{"formula": "orthorhombic gadolinium manganite", "xc": "r2SCAN+U shifted to the HSE06 gap", "refractive index at long wavelengths": 2.29, "electronic permittivity": 5.23, "refractive index at 589 nm": 2.45, "birefringence at long wavelengths": 0.120, "birefringence at 589 nm": 0.208, "onset of direct absorption at 1 per μm [eV]": 2.62}
{"formula": "LiCuPaTe3", "sg": "Cmcm", "xc": "r2SCAN+rVV10 shifted to the HSE06 gap", "refractive index at long wavelengths": 3.41, "electronic permittivity": 11.6, "refractive index at 589 nm": 3.39, "birefringence at long wavelengths": 1.044, "birefringence at 589 nm": 1.196, "onset of direct absorption at 1 per μm [eV]": 0.92}
{"formula": "AgHI2", "sg": "Pccm", "xc": "r2SCAN shifted to the HSE06 gap with spin–orbit coupling", "refractive index at long wavelengths": 2.15, "electronic permittivity": 4.61, "refractive index at 589 nm": 2.24, "birefringence at long wavelengths": 0.220, "birefringence at 589 nm": 0.257, "Abbe number": 16}
{"formula": "ScP3O9", "sg": "Cc", "xc": "r2SCAN shifted to the HSE06 gap", "refractive index at long wavelengths": 1.59, "electronic permittivity": 2.52, "refractive index at 589 nm": 1.60, "birefringence at long wavelengths": 0.016, "birefringence at 589 nm": 0.017, "Abbe number": 70}